DFT results

Q: What does DFT (PBE) give for orthorhombic ordered GaP0.25As0.75 [Pmm2] (on the lattice of Al4PAs3)?
A: The mean distance to the nearest neighbour is 2.435 Å and the mean distance from the Ga site to its 4 nearest neighbours is 2.458 Å.

Task: estimate the PBE+D3 result for trigonal ordered Ga0.5Al0.5P0.875As0.125 [P3m1] (+1% uniaxial strain along [0001], other dimensions held).
Answer: mean electron effective mass 0.32 electron masses

Task: estimate the MACE-MPA-0 (machine-learned potential) result for trigonal Ti3CN2 [P-3m1] (remark: without LO-TO splitting).
Answer: highest zone-center phonon frequency 656 cm⁻¹

Task: estimate the SevenNet-l3i5+D3(BJ) (machine-learned potential) result for Ga2SiO5 [Pnnm].
Answer: bulk modulus 128 GPa

Q: What does DFT (PBEsol) give for tetragonal Ir2Cu [I4/mcm]?
A: The formation energy is 0.4 eV per atom.

Task: estimate the DFT (PBE) result for a two-dimensional crystal of ScTaSe2Te2.
Answer: work function 5.0 eV

Task: estimate the DFT (PBE) result for CrVSe4 [Imma] (at 2 GPa).
Answer: density of states within about 0.4 eV of the Fermi level 0.636 states/eV per atom, spin polarisation near the Fermi level 2.16 % and largest spin moment on one atom 2.383 μB

Task: estimate the DFT (LDA) result for a two-dimensional crystal of SrBiTe2F.
Answer: ionization potential 5.5 eV

Q: What does PET-MAD-S 1.6 (machine-learned potential) give for rhombohedral Ga2CS [R3m] (remark: without LO-TO splitting)?
A: The highest zone-center phonon frequency is 646 cm⁻¹.

Task: estimate the DFT (PBE) result for orthorhombic PdNiBi2 [Amm2].
Answer: volume 21 Å³ per atom

Q: What does AM05 give for ZrSiC2 [P3m1] (remark: doubtful)?
A: The mean electron effective mass is 0.58 electron masses.

Q: What does DFT (PBEsol) give for orthorhombic ordered BaZr0.5Ti0.5O3 [Pmm2]?
A: The lattice constant a is 4.102 Å, the lattice constant b is 8.110 Å, the lattice constant c is 4.162 Å, the density is 6.114 g/cm³, the mean distance to the nearest neighbour is 2.139 Å and the shortest distance from Ba to its first shell of neighbours is 2.815 Å.